DFT results

Compound & Symmetry & Functional & Mean Bader basin volume (C) [Å³] & Mean Bader basin volume (H) [Å³] & Mean Bader basin volume (N) [Å³] \\
\hline
C7H9N & C2/c, no. 15 & r2SCAN+rVV10 & 9.9 & 6.4 & 16.4 \\